{"formula": "tetragonal WRu2Co", "sg": "P4/mmm", "xc": "DFT (PBEsol)", "density of electronic states g(E) within roughly 0.2 eV on either side of the Fermi level [states/eV per atom]": 0.827, "mean Fermi speed [10⁵ m/s]": 3.994}
{"formula": "MoSSe", "case": "two-dimensional crystal, in-plane ε_xx = ε_yy = +2%", "xc": "vdW-DF-cx", "remark": "doubtful", "valence band maximum below the vacuum level [eV]": 5.3}